Relaxed structures from a DFT study of Ta(CH3OH)(CH3O)4(NH) adsorbed on N-terminated ε-TaN(10-11)

They can include metastable forms and reference structures, such as a clean host or a free molecule. Learned potentials proposed many of the starting structures, and made any amorphous part.

A slab (C5H17N85O5Ta85), relaxed in rev-vdW-DF2 with the first 98 atoms held:
197
Lattice="14.9646 0 0 -5.2147 13.088 0 0 0 27.5" pbc="T T F"
N 11.251 1.442 6
N 1.955 3.312 6
N 7.623 5.182 6
N -1.673 7.051 6
N 3.996 8.921 6
N 9.664 10.791 6
N 0.368 12.661 6
Ta 7.607 0.112 6.553
Ta 13.276 1.981 6.553
Ta 3.98 3.851 6.553
Ta 9.648 5.721 6.553
Ta 0.352 7.59 6.553
Ta 6.02 9.46 6.553
Ta -3.276 11.33 6.553
N 3.023 0.073 6.961
Ta 1.599 1.541 6.961
N 8.692 1.943 6.961
Ta 7.267 3.411 6.961
N -0.604 3.812 6.961
Ta -2.029 5.281 6.961
N 5.064 5.682 6.961
Ta 3.64 7.15 6.961
N 10.732 7.552 6.961
Ta 9.308 9.02 6.961
N 1.436 9.422 6.961
Ta 0.012 10.89 6.961
N 7.105 11.291 6.961
Ta 5.68 12.76 6.961
Ta 4.886 1.101 7.369
Ta 10.555 2.971 7.369
Ta 1.259 4.841 7.369
Ta 6.927 6.711 7.369
Ta -2.369 8.58 7.369
Ta 3.3 10.45 7.369
Ta 8.968 12.32 7.369
N -0.182 1.239 7.922
N 5.487 3.109 7.922
N 11.155 4.979 7.922
N 1.859 6.848 7.922
N 7.527 8.718 7.922
N -1.769 10.588 7.922
N 3.9 12.457 7.922
N 6.716 0.673 8.447
N 12.385 2.542 8.447
N 3.089 4.412 8.447
N 8.757 6.282 8.447
N -0.539 8.151 8.447
N 5.129 10.021 8.447
N -4.167 11.891 8.447
Ta 8.741 1.212 9
Ta -0.555 3.081 9
Ta 5.113 4.951 9
Ta 10.782 6.821 9
Ta 1.486 8.69 9
Ta 7.154 10.56 9
Ta -2.142 12.43 9
Ta 12.029 0.772 9.408
N 4.157 1.173 9.408
Ta 2.733 2.641 9.408
N 9.826 3.043 9.408
Ta 8.401 4.511 9.408
N 0.529 4.912 9.408
Ta -0.895 6.381 9.408
N 6.198 6.782 9.408
Ta 4.773 8.251 9.408
N -3.098 8.652 9.408
Ta 10.442 10.12 9.408
N 2.57 10.521 9.408
Ta 1.146 11.99 9.408
N 8.239 12.391 9.408
Ta 0.352 0.332 9.816
Ta 6.02 2.201 9.816
Ta 11.689 4.071 9.816
Ta 2.393 5.941 9.816
Ta 8.061 7.811 9.816
Ta -1.235 9.68 9.816
Ta 4.433 11.55 9.816
N 10.248 0.469 10.369
N 0.952 2.339 10.369
N 6.62 4.209 10.369
N 12.289 6.078 10.369
N 2.993 7.948 10.369
N 8.661 9.818 10.369
N -0.635 11.688 10.369
N 7.85 1.772 10.894
N -1.446 3.642 10.894
N 4.223 5.512 10.894
N 9.891 7.382 10.894
N 0.595 9.251 10.894
N 6.263 11.121 10.894
N -3.033 12.991 10.894
Ta 4.206 0.442 11.447
Ta 9.875 2.312 11.447
Ta 0.579 4.181 11.447
Ta 6.247 6.051 11.447
Ta -3.049 7.921 11.447
Ta 2.619 9.79 11.447
Ta 8.288 11.66 11.447
Ta 13.187 1.867 11.843
N 10.952 4.143 11.844
N 1.661 6.005 11.85
N 7.333 7.877 11.849
N 14.594 0.393 11.853
N 5.304 2.268 11.86
Ta 3.891 3.737 11.852
Ta 9.549 5.617 11.865
Ta 0.244 7.473 11.852
Ta 5.919 9.345 11.85
N -1.96 9.743 11.856
Ta -3.373 11.214 11.85
N 3.712 11.608 11.851
Ta 2.298 13.081 11.851
Ta 1.491 1.431 12.269
Ta 7.158 3.313 12.279
Ta 12.82 5.159 12.306
Ta 3.529 7.038 12.262
Ta 9.188 8.916 12.262
Ta -0.103 10.78 12.265
Ta 5.572 12.647 12.261
N 11.393 1.573 12.785
N 2.105 3.447 12.788
N 7.767 5.311 12.809
N -1.548 7.18 12.797
N 4.133 9.052 12.79
N 9.804 10.925 12.79
N 0.507 12.795 12.795
N 3.314 0.961 13.333
N 5.341 6.574 13.328
N 11.004 8.447 13.317
N 1.711 10.311 13.333
N 7.39 12.183 13.333
N 8.96 2.812 13.388
N -0.304 4.699 13.402
Ta 5.387 1.615 13.931
Ta 10.996 3.428 13.874
Ta 1.771 5.344 13.922
Ta 7.407 7.211 13.916
Ta -1.875 9.081 13.932
Ta 3.791 10.943 13.929
Ta 9.47 12.822 13.93
Ta 8.555 0.98 14.243
N 0.821 1.517 14.349
Ta -0.64 2.9 14.346
N 6.441 3.439 14.333
Ta 4.944 4.789 14.275
Ta 10.63 6.722 14.319
N 2.812 7.161 14.322
Ta 1.309 8.507 14.253
N 8.468 9.044 14.32
Ta 6.971 10.389 14.272
N -0.829 10.912 14.32
Ta -2.331 12.258 14.273
N 4.855 12.728 14.302
N 12.093 5.233 14.411
Ta 11.952 0.701 14.596
Ta 2.674 2.613 14.587
Ta 4.692 8.223 14.596
Ta 10.366 10.088 14.588
Ta 1.069 11.958 14.589
Ta 8.326 4.482 14.666
Ta -0.963 6.357 14.69
N 12.422 2.612 15.1
N 8.804 6.371 15.132
N 6.805 0.695 15.155
N 3.187 4.446 15.164
N -0.432 8.218 15.154
N 5.216 10.042 15.164
N -4.078 11.911 15.167
N 10.078 3.891 15.862
H 9.79 3 16.299
H 10.872 0.848 16.508
O -0.723 3.25 16.461
Ta 12.173 4.071 16.549
O -1.395 5.809 16.611
O 10.877 6.382 16.629
H 9.939 6.06 16.694
H 12.731 0.724 16.759
C 11.748 1.073 17.203
H 1.051 4.13 17.153
H -3.026 8.044 17.217
H 0.908 2.348 17.347
C 0.356 3.306 17.387
O 11.768 2.398 17.58
C 11.079 7.463 17.57
H 10.182 8.101 17.583
H 0.356 6.159 17.695
C -0.72 6.38 17.747
H -0.849 7.472 17.726
H 11.564 0.411 18.066
H -0.037 3.434 18.408
O 11.993 4.67 18.397
H 11.269 7.034 18.562
H -1.153 5.959 18.663
H 10.629 3.696 19.621
C 11.655 4.101 19.638
H 12.335 3.274 19.9
H 11.719 4.879 20.417

A slab (C5H17N85O5Ta85), relaxed in rev-vdW-DF2 with the first 98 atoms held:
197
Lattice="14.9646 0 0 -5.2147 13.088 0 0 0 27.5" pbc="T T F"
N 11.251 1.442 6
N 1.955 3.312 6
N 7.623 5.182 6
N -1.673 7.051 6
N 3.996 8.921 6
N 9.664 10.791 6
N 0.368 12.661 6
Ta 7.607 0.112 6.553
Ta 13.276 1.981 6.553
Ta 3.98 3.851 6.553
Ta 9.648 5.721 6.553
Ta 0.352 7.59 6.553
Ta 6.02 9.46 6.553
Ta -3.276 11.33 6.553
N 3.023 0.073 6.961
Ta 1.599 1.541 6.961
N 8.692 1.943 6.961
Ta 7.267 3.411 6.961
N -0.604 3.812 6.961
Ta -2.029 5.281 6.961
N 5.064 5.682 6.961
Ta 3.64 7.15 6.961
N 10.732 7.552 6.961
Ta 9.308 9.02 6.961
N 1.436 9.422 6.961
Ta 0.012 10.89 6.961
N 7.105 11.291 6.961
Ta 5.68 12.76 6.961
Ta 4.886 1.101 7.369
Ta 10.555 2.971 7.369
Ta 1.259 4.841 7.369
Ta 6.927 6.711 7.369
Ta -2.369 8.58 7.369
Ta 3.3 10.45 7.369
Ta 8.968 12.32 7.369
N -0.182 1.239 7.922
N 5.487 3.109 7.922
N 11.155 4.979 7.922
N 1.859 6.848 7.922
N 7.527 8.718 7.922
N -1.769 10.588 7.922
N 3.9 12.457 7.922
N 6.716 0.673 8.447
N 12.385 2.542 8.447
N 3.089 4.412 8.447
N 8.757 6.282 8.447
N -0.539 8.151 8.447
N 5.129 10.021 8.447
N -4.167 11.891 8.447
Ta 8.741 1.212 9
Ta -0.555 3.081 9
Ta 5.113 4.951 9
Ta 10.782 6.821 9
Ta 1.486 8.69 9
Ta 7.154 10.56 9
Ta -2.142 12.43 9
Ta 12.029 0.772 9.408
N 4.157 1.173 9.408
Ta 2.733 2.641 9.408
N 9.826 3.043 9.408
Ta 8.401 4.511 9.408
N 0.529 4.912 9.408
Ta -0.895 6.381 9.408
N 6.198 6.782 9.408
Ta 4.773 8.251 9.408
N -3.098 8.652 9.408
Ta 10.442 10.12 9.408
N 2.57 10.521 9.408
Ta 1.146 11.99 9.408
N 8.239 12.391 9.408
Ta 0.352 0.332 9.816
Ta 6.02 2.201 9.816
Ta 11.689 4.071 9.816
Ta 2.393 5.941 9.816
Ta 8.061 7.811 9.816
Ta -1.235 9.68 9.816
Ta 4.433 11.55 9.816
N 10.248 0.469 10.369
N 0.952 2.339 10.369
N 6.62 4.209 10.369
N 12.289 6.078 10.369
N 2.993 7.948 10.369
N 8.661 9.818 10.369
N -0.635 11.688 10.369
N 7.85 1.772 10.894
N -1.446 3.642 10.894
N 4.223 5.512 10.894
N 9.891 7.382 10.894
N 0.595 9.251 10.894
N 6.263 11.121 10.894
N -3.033 12.991 10.894
Ta 4.206 0.442 11.447
Ta 9.875 2.312 11.447
Ta 0.579 4.181 11.447
Ta 6.247 6.051 11.447
Ta -3.049 7.921 11.447
Ta 2.619 9.79 11.447
Ta 8.288 11.66 11.447
Ta 13.17 1.868 11.845
Ta 9.557 5.605 11.848
Ta -3.383 11.219 11.844
Ta 2.303 13.081 11.841
N 14.593 0.406 11.851
N 5.286 2.269 11.855
Ta 3.868 3.735 11.863
N 10.967 4.133 11.857
N 1.67 5.998 11.862
Ta 0.258 7.475 11.854
N 7.33 7.875 11.853
Ta 5.918 9.346 11.852
N -1.962 9.757 11.858
N 3.711 11.605 11.855
Ta 1.497 1.441 12.291
Ta 7.157 3.307 12.257
Ta 12.826 5.169 12.265
Ta 3.521 7.039 12.263
Ta 9.189 8.903 12.259
Ta -0.092 10.793 12.277
Ta 5.572 12.641 12.259
N 11.386 1.571 12.793
N 2.084 3.422 12.828
N 7.771 5.327 12.785
N -1.533 7.185 12.791
N 4.132 9.05 12.796
N 9.796 10.916 12.78
N 0.53 12.793 12.817
N 8.979 2.853 13.32
N -0.325 4.703 13.332
N 5.338 6.578 13.322
N 11.009 8.438 13.326
N 7.387 12.177 13.326
N 3.307 0.953 13.399
N 1.718 10.323 13.378
Ta 5.436 1.571 13.926
Ta 11.039 3.473 13.935
Ta 1.758 5.31 13.937
Ta 7.416 7.218 13.928
Ta -1.887 9.084 13.914
Ta 3.797 10.936 13.934
Ta 9.443 12.825 13.921
Ta 8.632 1.031 14.221
Ta 4.917 4.796 14.239
N 0.711 1.548 14.306
Ta -0.761 2.908 14.259
N 6.441 3.458 14.287
N 12.1 5.292 14.324
Ta 10.607 6.646 14.268
N 2.805 7.15 14.318
Ta 1.306 8.504 14.268
N 8.454 9.031 14.32
Ta 6.96 10.385 14.271
N -0.822 10.879 14.29
N 4.877 12.727 14.324
Ta -2.297 12.262 14.431
Ta 11.945 0.736 14.591
Ta 8.327 4.497 14.589
Ta -0.973 6.35 14.593
Ta 4.697 8.205 14.596
Ta 10.326 10.086 14.583
Ta 1.046 11.943 14.717
Ta 2.621 2.489 14.761
N 6.943 0.732 15.096
N 3.187 4.433 15.135
N 12.463 2.56 15.168
N 8.846 6.313 15.157
N -0.449 8.171 15.156
N 5.214 10.03 15.168
N -4.205 11.896 15.151
N 4.527 2.126 15.703
H 4.882 2.929 16.236
O -2.09 11.917 16.556
H -1.315 9.996 16.695
Ta 4.18 0.512 16.847
O 2.384 1.655 16.825
O 0.494 12.062 16.773
H 0.393 2.137 17.133
H 0.767 0.384 17.189
H 7.02 2.242 17.156
H -3.013 10.202 17.24
C -2.009 10.662 17.226
C 1.132 1.389 17.46
H 1.984 10.92 17.652
H 2.284 12.689 17.666
C 1.514 11.907 17.772
O 5.363 1.443 18.132
C 6.424 2.383 18.073
H 6.026 3.415 18.094
H -1.649 10.802 18.256
H 1.251 1.477 18.551
H 1.058 11.98 18.772
H 7.079 2.252 18.95
O -1.571 13.072 19.021
H -3.388 12.148 19.249
H 4.271 0.615 19.444
C -2.626 12.61 19.885
H 2.145 0.365 20.433
H -2.232 11.866 20.591

A slab (C5H17N85O5Ta85), relaxed in rev-vdW-DF2 with the first 98 atoms held:
197
Lattice="14.9646 0 0 -5.2147 13.088 0 0 0 27.5" pbc="T T F"
N 11.251 1.442 6
N 1.955 3.312 6
N 7.623 5.182 6
N -1.673 7.051 6
N 3.996 8.921 6
N 9.664 10.791 6
N 0.368 12.661 6
Ta 7.607 0.112 6.553
Ta 13.276 1.981 6.553
Ta 3.98 3.851 6.553
Ta 9.648 5.721 6.553
Ta 0.352 7.59 6.553
Ta 6.02 9.46 6.553
Ta -3.276 11.33 6.553
N 3.023 0.073 6.961
Ta 1.599 1.541 6.961
N 8.692 1.943 6.961
Ta 7.267 3.411 6.961
N -0.604 3.812 6.961
Ta -2.029 5.281 6.961
N 5.064 5.682 6.961
Ta 3.64 7.15 6.961
N 10.732 7.552 6.961
Ta 9.308 9.02 6.961
N 1.436 9.422 6.961
Ta 0.012 10.89 6.961
N 7.105 11.291 6.961
Ta 5.68 12.76 6.961
Ta 4.886 1.101 7.369
Ta 10.555 2.971 7.369
Ta 1.259 4.841 7.369
Ta 6.927 6.711 7.369
Ta -2.369 8.58 7.369
Ta 3.3 10.45 7.369
Ta 8.968 12.32 7.369
N -0.182 1.239 7.922
N 5.487 3.109 7.922
N 11.155 4.979 7.922
N 1.859 6.848 7.922
N 7.527 8.718 7.922
N -1.769 10.588 7.922
N 3.9 12.457 7.922
N 6.716 0.673 8.447
N 12.385 2.542 8.447
N 3.089 4.412 8.447
N 8.757 6.282 8.447
N -0.539 8.151 8.447
N 5.129 10.021 8.447
N -4.167 11.891 8.447
Ta 8.741 1.212 9
Ta -0.555 3.081 9
Ta 5.113 4.951 9
Ta 10.782 6.821 9
Ta 1.486 8.69 9
Ta 7.154 10.56 9
Ta -2.142 12.43 9
Ta 12.029 0.772 9.408
N 4.157 1.173 9.408
Ta 2.733 2.641 9.408
N 9.826 3.043 9.408
Ta 8.401 4.511 9.408
N 0.529 4.912 9.408
Ta -0.895 6.381 9.408
N 6.198 6.782 9.408
Ta 4.773 8.251 9.408
N -3.098 8.652 9.408
Ta 10.442 10.12 9.408
N 2.57 10.521 9.408
Ta 1.146 11.99 9.408
N 8.239 12.391 9.408
Ta 0.352 0.332 9.816
Ta 6.02 2.201 9.816
Ta 11.689 4.071 9.816
Ta 2.393 5.941 9.816
Ta 8.061 7.811 9.816
Ta -1.235 9.68 9.816
Ta 4.433 11.55 9.816
N 10.248 0.469 10.369
N 0.952 2.339 10.369
N 6.62 4.209 10.369
N 12.289 6.078 10.369
N 2.993 7.948 10.369
N 8.661 9.818 10.369
N -0.635 11.688 10.369
N 7.85 1.772 10.894
N -1.446 3.642 10.894
N 4.223 5.512 10.894
N 9.891 7.382 10.894
N 0.595 9.251 10.894
N 6.263 11.121 10.894
N -3.033 12.991 10.894
Ta 4.206 0.442 11.447
Ta 9.875 2.312 11.447
Ta 0.579 4.181 11.447
Ta 6.247 6.051 11.447
Ta -3.049 7.921 11.447
Ta 2.619 9.79 11.447
Ta 8.288 11.66 11.447
Ta 13.187 1.865 11.843
Ta 3.879 3.734 11.847
Ta -3.377 11.214 11.849
Ta 7.508 0.004 11.875
N 14.595 0.391 11.857
N 5.297 2.266 11.854
N 10.96 4.134 11.855
Ta 9.547 5.604 11.853
N 1.669 6.002 11.856
Ta 0.256 7.474 11.854
N 7.336 7.873 11.86
Ta 5.92 9.348 11.858
N -1.961 9.747 11.858
N 3.695 11.616 11.874
Ta 1.484 1.432 12.262
Ta 7.155 3.302 12.265
Ta 12.819 5.168 12.267
Ta 3.53 7.043 12.267
Ta 9.192 8.907 12.267
Ta -0.1 10.788 12.271
Ta 5.573 12.643 12.252
N 11.406 1.58 12.779
N 2.094 3.447 12.791
N 7.763 5.314 12.798
N -1.539 7.182 12.796
N 4.132 9.071 12.811
N 9.804 10.92 12.794
N 0.501 12.791 12.804
N 3.293 0.966 13.32
N 8.974 2.823 13.343
N -0.327 4.7 13.336
N 5.344 6.569 13.324
N 11.007 8.432 13.337
N 7.394 12.18 13.33
N 1.712 10.312 13.431
Ta 5.352 1.607 13.912
Ta 11.044 3.465 13.931
Ta 1.752 5.34 13.937
Ta 7.419 7.209 13.934
Ta -1.901 9.082 13.927
Ta 9.453 12.817 13.93
Ta 3.801 10.959 13.984
Ta 8.665 1.074 14.315
N 0.764 1.548 14.324
Ta -0.73 2.904 14.27
N 6.419 3.423 14.303
Ta 4.929 4.778 14.273
N 12.097 5.293 14.323
Ta 10.594 6.635 14.274
N 2.817 7.147 14.324
Ta 1.285 8.459 14.251
N 8.471 9.029 14.323
Ta 6.982 10.383 14.273
N -0.876 10.894 14.291
Ta -2.354 12.27 14.253
N 4.894 12.753 14.251
Ta 11.948 0.739 14.59
Ta 2.655 2.609 14.592
Ta 8.303 4.474 14.619
Ta -0.974 6.343 14.59
Ta 4.729 8.199 14.597
Ta 10.363 10.087 14.597
Ta 0.941 11.888 14.683
N 6.749 0.777 15.218
N 12.479 2.579 15.15
N 3.176 4.431 15.162
N 8.846 6.305 15.161
N -0.466 8.175 15.156
N 5.255 10.013 15.192
N -4.089 11.915 15.167
N 2.725 11.535 15.794
H 2.687 10.695 16.39
O 9.11 0.824 16.491
H 11.144 1.097 16.729
O 0.383 11.991 16.747
H 5.349 12.427 16.72
H 7.449 3.878 16.777
C 10.337 0.375 17.026
Ta 7.252 0.188 17.087
H 9.033 3.031 17.139
H -0.957 10.464 17.143
H 4.124 1.586 17.317
C 8.019 3.246 17.521
H 0.744 10.069 17.502
C -0.015 10.872 17.54
O 7.295 2.083 17.796
H -1.53 13.078 17.989
H 10.313 0.43 18.127
C 4.149 0.952 18.222
H 3.931 10.591 18.171
H 8.103 3.876 18.422
O 2.751 12.255 18.541
O 5.515 0.704 18.63
H -0.145 11.194 18.584
H 5.948 1.581 18.784
H 3.611 1.437 19.048
C 3.416 11.107 19.002
H 2.697 10.413 19.468
H 4.168 11.387 19.758

A slab (C5H17N85O5Ta85), relaxed in rev-vdW-DF2 with the first 98 atoms held:
197
Lattice="14.9646 0 0 -5.2147 13.088 0 0 0 27.5" pbc="T T F"
N 11.251 1.442 6
N 1.955 3.312 6
N 7.623 5.182 6
N -1.673 7.051 6
N 3.996 8.921 6
N 9.664 10.791 6
N 0.368 12.661 6
Ta 7.607 0.112 6.553
Ta 13.276 1.981 6.553
Ta 3.98 3.851 6.553
Ta 9.648 5.721 6.553
Ta 0.352 7.59 6.553
Ta 6.02 9.46 6.553
Ta -3.276 11.33 6.553
N 3.023 0.073 6.961
Ta 1.599 1.541 6.961
N 8.692 1.943 6.961
Ta 7.267 3.411 6.961
N -0.604 3.812 6.961
Ta -2.029 5.281 6.961
N 5.064 5.682 6.961
Ta 3.64 7.15 6.961
N 10.732 7.552 6.961
Ta 9.308 9.02 6.961
N 1.436 9.422 6.961
Ta 0.012 10.89 6.961
N 7.105 11.291 6.961
Ta 5.68 12.76 6.961
Ta 4.886 1.101 7.369
Ta 10.555 2.971 7.369
Ta 1.259 4.841 7.369
Ta 6.927 6.711 7.369
Ta -2.369 8.58 7.369
Ta 3.3 10.45 7.369
Ta 8.968 12.32 7.369
N -0.182 1.239 7.922
N 5.487 3.109 7.922
N 11.155 4.979 7.922
N 1.859 6.848 7.922
N 7.527 8.718 7.922
N -1.769 10.588 7.922
N 3.9 12.457 7.922
N 6.716 0.673 8.447
N 12.385 2.542 8.447
N 3.089 4.412 8.447
N 8.757 6.282 8.447
N -0.539 8.151 8.447
N 5.129 10.021 8.447
N -4.167 11.891 8.447
Ta 8.741 1.212 9
Ta -0.555 3.081 9
Ta 5.113 4.951 9
Ta 10.782 6.821 9
Ta 1.486 8.69 9
Ta 7.154 10.56 9
Ta -2.142 12.43 9
Ta 12.029 0.772 9.408
N 4.157 1.173 9.408
Ta 2.733 2.641 9.408
N 9.826 3.043 9.408
Ta 8.401 4.511 9.408
N 0.529 4.912 9.408
Ta -0.895 6.381 9.408
N 6.198 6.782 9.408
Ta 4.773 8.251 9.408
N -3.098 8.652 9.408
Ta 10.442 10.12 9.408
N 2.57 10.521 9.408
Ta 1.146 11.99 9.408
N 8.239 12.391 9.408
Ta 0.352 0.332 9.816
Ta 6.02 2.201 9.816
Ta 11.689 4.071 9.816
Ta 2.393 5.941 9.816
Ta 8.061 7.811 9.816
Ta -1.235 9.68 9.816
Ta 4.433 11.55 9.816
N 10.248 0.469 10.369
N 0.952 2.339 10.369
N 6.62 4.209 10.369
N 12.289 6.078 10.369
N 2.993 7.948 10.369
N 8.661 9.818 10.369
N -0.635 11.688 10.369
N 7.85 1.772 10.894
N -1.446 3.642 10.894
N 4.223 5.512 10.894
N 9.891 7.382 10.894
N 0.595 9.251 10.894
N 6.263 11.121 10.894
N -3.033 12.991 10.894
Ta 4.206 0.442 11.447
Ta 9.875 2.312 11.447
Ta 0.579 4.181 11.447
Ta 6.247 6.051 11.447
Ta -3.049 7.921 11.447
Ta 2.619 9.79 11.447
Ta 8.288 11.66 11.447
Ta 0.262 7.472 11.839
Ta 5.913 9.346 11.841
N 14.593 0.391 11.858
Ta 13.181 1.866 11.854
N 5.292 2.262 11.85
Ta 3.881 3.735 11.852
N 10.962 4.147 11.86
Ta 9.549 5.617 11.863
N 1.67 5.996 11.854
N 7.339 7.889 11.851
N -1.972 9.744 11.858
Ta -3.386 11.213 11.864
N 3.71 11.614 11.858
Ta 2.299 13.085 11.85
Ta 1.482 1.431 12.262
Ta 7.147 3.296 12.257
Ta 12.834 5.184 12.269
Ta 3.527 7.034 12.26
Ta 9.205 8.921 12.292
Ta -0.099 10.78 12.259
Ta 5.568 12.65 12.264
N 11.391 1.575 12.79
N 2.098 3.441 12.793
N 7.756 5.321 12.806
N -1.512 7.182 12.811
N 4.132 9.053 12.796
N 9.793 10.908 12.822
N 0.514 12.799 12.786
N 3.296 0.968 13.322
N 8.968 2.834 13.326
N 5.334 6.568 13.321
N 1.724 10.33 13.322
N 7.379 12.185 13.326
N -0.318 4.711 13.37
N 11.015 8.422 13.43
Ta 5.375 1.598 13.925
Ta 11.049 3.467 13.918
Ta 1.764 5.326 13.933
Ta 7.349 7.234 13.898
Ta -1.827 9.049 13.939
Ta 3.784 10.955 13.934
Ta 9.465 12.793 13.933
Ta 1.367 8.508 14.221
Ta -2.33 12.275 14.235
Ta 8.564 1.041 14.274
N 0.768 1.543 14.318
Ta -0.729 2.894 14.267
N 6.426 3.388 14.33
Ta 4.938 4.772 14.274
N 12.119 5.253 14.284
N 2.832 7.124 14.322
N 8.409 9.036 14.29
Ta 6.949 10.4 14.261
N -0.813 10.928 14.288
N 4.841 12.774 14.324
Ta 10.677 6.632 14.435
Ta 11.952 0.74 14.594
Ta 2.658 2.602 14.595
Ta 8.254 4.421 14.566
Ta 4.693 8.215 14.593
Ta 1.069 11.973 14.593
Ta -0.977 6.321 14.703
Ta 10.327 10.012 14.764
N -0.322 8.197 15.095
N -4.067 11.93 15.133
N 6.804 0.699 15.162
N 12.481 2.559 15.157
N 3.189 4.425 15.163
N 8.724 6.324 15.224
N 5.207 10.042 15.163
N -2.743 9.594 15.732
H 8.656 6.572 16.219
H -2.384 10.41 16.243
O 10.894 6.345 16.535
H 8.048 8.62 16.727
O 10.095 9.038 16.675
O -1.506 6.39 16.754
H 11.672 4.479 17.019
Ta -2.914 7.99 16.994
H -0.39 10.298 16.99
H 9.893 4.601 17.051
C 10.831 5.135 17.29
C 8.887 8.829 17.411
H -0.195 5.066 17.66
H 0.336 6.779 17.683
C -0.531 6.107 17.777
H 0.516 9.092 17.935
C -0.401 9.704 17.925
O -1.541 8.885 18
H 8.649 9.742 17.981
H 9.025 7.991 18.11
H 10.858 5.388 18.359
H -0.997 6.243 18.765
O 11.294 7.636 18.755
H -0.384 10.385 18.792
H 10.683 9.35 19.772
C 11.304 8.446 19.911
H -2.633 8.768 20.15
H 10.893 7.87 20.756
